DFT results

monoclinic Mn2Fe(100) surface [C2/m], 8.6 Å thin film
functional: DFT-PBEsol
remark: doubtful
surface energy σ: 3.69 J/m2

Cd2ZnSSe2 [Pm], neutral Zn vacancy (next to 2 S and 2 Se), 48-atom cell, from the pure elements
functional: DFT-PBEsol
defect formation enthalpy ΔHf: 3.21 eV

monoclinic BaPt2GeBi [P21/m]
functional: PET-OMat-S (machine-learned potential)
formation energy from the elements: -0.68 eV per atom

trigonal MoMnGaN [P-3m1], neutral antisite Mn on the Ga sublattice, 32-atom simulation cell
functional: DFT-PBEsol
mean radial shift ⟨Δr⟩ of the defect's first neighbours (negative if inward): 0.007 angstrom
maximum host-atom displacement: 0.038 angstrom